First-principles data

r2SCAN meta-GGA predicts that Li4CrPu3S8 (R-3m) has a formation energy from the elements of -1.71 eV/atom.

r2SCAN meta-GGA gives PtAuAl4 (P4/mmm) a formation energy from the elements of -0.73 eV/atom.

r²SCAN+rVV10 gives ordered K0.5Na0.5S (P-62m) a formation energy from the elements of -1.04 eV/atom.

r2SCAN meta-GGA gives Yb7Co4InGe12 (P4/m) a formation energy from the elements of -0.57 eV/atom.

r2SCAN meta-GGA gives Sr2Pt4Ge3Bi (P-4m2) a formation energy from the elements of -0.75 eV/atom.

r2SCAN meta-GGA gives TiMo4 (R-3m) a formation energy from the elements of -0.14 eV/atom.

r2SCAN meta-GGA gives TiAu (P4/mmm) a formation energy from the elements of -0.43 eV/atom.

r²SCAN+rVV10 gives W3MoTe2Se4S2 (P3m1) a formation energy from the elements of -0.55 eV/atom.

r2SCAN meta-GGA predicts that AcPa2O6 (P-3m1) has a formation energy from the elements of -3.91 eV/atom.

r²SCAN+U+rVV10 predicts that RbCrVI6 (P312) has a formation energy from the elements of -0.84 eV/atom.

r²SCAN+rVV10 predicts that RbCeTeCl2 (Cmcm) has a formation energy from the elements of -2.20 eV/atom.

r2SCAN meta-GGA gives Sc6AgZn3 (P21/m) a formation energy from the elements of -0.25 eV/atom.

r2SCAN meta-GGA predicts that CoCu (R-3m) has a formation energy from the elements of 0.07 eV/atom.

r2SCAN meta-GGA predicts that Mg6Ag2In (Immm) has a formation energy from the elements of -0.11 eV/atom.

r²SCAN+rVV10 gives CrS2 (R-3m) a formation energy from the elements of -0.73 eV/atom.

r²SCAN+rVV10 predicts that FrNaHgSe2 (Cmme) has a formation energy from the elements of -0.98 eV/atom.